a-InGaZnO (In:Ga:Zn = 2:1:3), O atom (bonded to 1 In and 3 Zn; 3.61 Å from the defect) at an O vacancy holding one H (charge -1; as H on metal; the missing O was bonded to 1 In and 3 Zn; nearest metals Zn at 2.0 Å, Zn at 2.2 Å, In at 2.2 Å, Zn at 2.4 Å and Zn at 3.2 Å)
functional: LAK on r²SCAN geometries
remark: such values missed their lab check; a learned potential made the glass; it may ionize in a larger cell; metals trap two of the electrons, and in HSE06 such forms are almost never as stable as charge +1
C_Q(¹⁷O): -1.23 MHz

amorphous In-Zn mixed oxide with a molar In-to-Zn ratio of 2:1, O atom (bonded to 3 In; 1.73 Å from the defect) at interstitial H (charge -1; as a hydroxyl; nearest metals Zn at 2.4 Å, In at 2.8 Å, In at 2.9 Å, In at 3.0 Å and In at 3.1 Å)
functional: r2SCAN meta-GGA
remark: such values missed their lab check; a learned potential made the glass; metals trap two of the electrons, and in HSE06 such forms are almost never as stable as charge +1; the sign means little, as η is near 1
C_Q(¹⁷O): 2.15 MHz
asymmetry parameter η of the electric field gradient tensor: 0.91

amorphous Ga-Zn mixed oxide with a molar Ga-to-Zn ratio of 2:1, O atom (bonded to 2 Ga and 1 Zn; 3.56 Å from the defect) at interstitial H (charge -1; as a hydroxyl; nearest metals Ga at 2.4 Å, Ga at 2.6 Å, Ga at 2.8 Å, Ga at 2.9 Å and Ga at 3.1 Å)
functional: r2SCAN meta-GGA
remark: such values missed their lab check; a learned potential made the glass; metals trap two of the electrons
C_Q(¹⁷O): 5.94 MHz
asymmetry parameter η of the electric field gradient tensor: 0.41

a-InGaZnO (In:Ga:Zn = 1:3:6), O atom (bonded to 1 In, 1 Ga and 1 Zn; 2.98 Å from the defect) at an O vacancy holding one H (charge +1; as H on metal; the missing O was bonded to 1 Ga and 3 Zn; nearest metals Ga at 1.7 Å, Zn at 2.0 Å, Zn at 2.1 Å, Zn at 2.6 Å and Zn at 3.4 Å)
functional: r2SCAN meta-GGA
remark: such values missed their lab check; a learned potential made the glass
C_Q(¹⁷O): 4.90 MHz
asymmetry parameter η of the electric field gradient tensor: 0.33